Calculated properties

[HSE06] interstitial C near the interface of Al2O3 on 4H-SiC(0001), 3.6 Å into the 4H-SiC from interface 2, the C face, (000-1), of 4H-SiC against Al2O3, bonded to 1 C + 3 Si at charge +2, bonded to 1 C + 3 Si at charge -2 (remark: one site in one model; a metastable level; includes a wider rearrangement of the stack; not converged with the cell's size; this method missed its lab check): vertical level above valence band of 4H-SiC (charge +1 to 0) = 1.78 eV, relaxation energy after the vertical transition (charge +1 to 0) = 0.92 eV, vertical level above valence band of 4H-SiC (charge 0 to +1) = 0.01 eV, relaxation energy after the vertical transition (charge 0 to +1) = 0.85 eV, mass-weighted displacement ΔQ between the charge states (+1/0) = 1.7 amu^½ Å
[HSE06] Si-site vacancy in the interface region of SiO2 on a 4H-SiC(11-20) substrate, on the 4H-SiC side, 5.3 Å from interface 1, site with 4 C nearest neighbors (remark: one site in one model; this method missed its lab check): vertical level above valence band of 4H-SiC (charge -2 to -3) = 3.10 eV, relaxation energy after the vertical transition (charge -2 to -3) = 0.35 eV, vertical level above valence band of 4H-SiC (charge -3 to -2) = 2.42 eV, relaxation energy after the vertical transition (charge -3 to -2) = 0.34 eV, mass-weighted displacement ΔQ between the charge states (-2/-3) = 0.9 amu^½ Å